We ran a learned potential, at 300 K with vibrations, on a structure that the potential relaxed and DFT didn't on As₇Mg₆Ni₁₆ (Fm-3m, #225) and found that its MLIP atomic volume at 300 K with phonon contributions is 13.14 Å³/atom.